DFT results

## CdTeSe2 (C2/m)
DFT (PBEsol) results
density of states N(E) averaged over approximately E_F ± 0.4 eV: 0.201 states/eV per atom

## BaAg2SbAs (I4mm), 1:1 superlattice
HSE12s results
density of states N(E) averaged over approximately E_F ± 0.4 eV: 0.280 states/eV per atom

## NdCd (Pm-3m)
r²SCAN+SOC results
remark: doubtful: differences from other cells or methods may come from unequal k-meshes, smearings or other settings
density of states N(E) averaged over approximately E_F ± 0.4 eV: 1.969 states/eV per atom
largest local magnetic moment (spin contribution): 3.115 μB
maximum magnitude of the site-projected orbital moment: 1.215 μB

## RuPtCoNi2Al3 (R3m), 2:2 superlattice
vdW-DF-cx results
density of states N(E) averaged over approximately E_F ± 0.4 eV: 0.847 states/eV per atom
spin polarisation near the Fermi level: -38.09 %
largest local magnetic moment (spin contribution): 1.466 μB

## BaPt2Cu2Au (Cccm)
SOGGA11 results
density of states N(E) averaged over approximately E_F ± 0.4 eV: 0.426 states/eV per atom

## ordered ZrTaSe0.5S0.5Te3 (P3m1), 1:1 superlattice
DFT-LDA results
density of states N(E) averaged over approximately E_F ± 0.4 eV: 0.466 states/eV per atom

## ordered Hf0.5Zr0.5TiGe (P4mm), 1:1 superlattice
DFT (PBEsol) results
density of states N(E) averaged over approximately E_F ± 0.4 eV: 0.791 states/eV per atom

## NiPtAuZn (P4/mmm), 2:2 superlattice
WC results
density of states N(E) averaged over approximately E_F ± 0.4 eV: 0.821 states/eV per atom
spin polarisation near the Fermi level: -13.16 %
largest local magnetic moment (spin contribution): 0.462 μB

## Cs2NiRhS4 (P2/c), 2 + 2 superlattice
DFT (PBEsol) results
density of states N(E) averaged over approximately E_F ± 0.4 eV: 0.410 states/eV per atom
spin polarisation near the Fermi level: 41.56 %
largest local magnetic moment (spin contribution): 0.590 μB

## V6PdPt (Pm-3), 1:1 superlattice
revTPSS results
density of states N(E) averaged over approximately E_F ± 0.4 eV: 1.276 states/eV per atom

## ScTiRuCo (P4mm)
AM05 results
density of states N(E) averaged over approximately E_F ± 0.4 eV: 0.540 states/eV per atom
spin polarisation near the Fermi level: 5.88 %
largest local magnetic moment (spin contribution): 0.308 μB

## NpAlGa (P6/mmm), 1:1 superlattice
DFT (PBEsol) results
density of states N(E) averaged over approximately E_F ± 0.4 eV: 1.576 states/eV per atom
spin polarisation near the Fermi level: 39.68 %
shear modulus (VRH average): 43.70 GPa
aggregate Young's modulus Y (VRH): 112.3 GPa
second-order elastic constant C11: 129.3 GPa
second-order elastic constant C12: 91.42 GPa

## BaScN3 (Pm-3m)
MN15-L results
density of states N(E) averaged over approximately E_F ± 0.4 eV: 1.031 states/eV per atom

## ruthenium diboride (Pmmn)
TM results
density of states N(E) averaged over approximately E_F ± 0.4 eV: 0.254 states/eV per atom

## AgHgAl2O4 (P-6m2)
WC results
density of states N(E) averaged over approximately E_F ± 0.4 eV: 0.314 states/eV per atom

## Ta2Pd (I4/mcm)
DFT (r2SCAN) results
density of states N(E) averaged over approximately E_F ± 0.4 eV: 0.803 states/eV per atom